DFT results

* SnTi2Te3Se3 in P3m1: rev-vdW-DF2 formation enthalpy -0.66 eV/atom
* CsAsCl6 in R-3m: PET-MAD-S 1.6 (machine-learned potential) formation enthalpy -1.08 eV/atom
* Zn2Sn2GeO8 in C2/m: LDA (remark: doubtful: it includes the strain energy of another functional's geometry) formation enthalpy -1.80 eV/atom
* PbSnS3 in P4/mbm: MACE-MPA-0 (machine-learned potential) formation enthalpy -0.26 eV/atom
* NbSn2S2Se4 in C2/m: r2SCAN+rVV10 formation enthalpy -0.61 eV/atom
* LaAu2Li2 in I4/mmm: AM05 formation enthalpy -0.52 eV/atom
* Hf3PdCoCuAl3 in P-6: LDA (remark: doubtful: it includes the strain energy of another functional's geometry) formation enthalpy -0.62 eV/atom
* C5H3At2N in Fmm2: PET-MAD-S 1.6+D3(BJ) (machine-learned potential) formation enthalpy 0.10 eV/atom
* Cr3Ge in Fm-3m: r2SCAN-L (remark: doubtful: it includes the strain energy of another functional's geometry) formation enthalpy 0.06 eV/atom
* Ba2Ga3Al4Ge in P-4m2: HSE06 formation enthalpy -0.40 eV/atom
* MgCo2AsP in Fmm2, Fmm2 order: PBEsol formation enthalpy -0.49 eV/atom
* Ca2CuWO6 in C2/m: r²SCAN formation enthalpy -2.51 eV/atom
* InCo5S8 in C2/m: MACE-MPA-0 (machine-learned potential) formation enthalpy -0.38 eV/atom
* YRu2GeP in I4mm: r²SCAN formation enthalpy -0.98 eV/atom
* Na2SrO2 in P-3m1: PBEsol formation enthalpy -1.86 eV/atom
* CdHgZn2Te4 in Aem2, ordered, space group Cm, 62% unlike pairs: PBEsol formation enthalpy -0.32 eV/atom